Crystal & Symmetry & Functional & Remark & Energy of mixing from LaVO4 and LaNbO4 in the I41/amd structure [meV/atom] \\
\hline
La2NbVO8 & I-4m2 & HSE06 hybrid DFT & doubtful: it includes the strain energy of another functional's geometry & 1.705 \\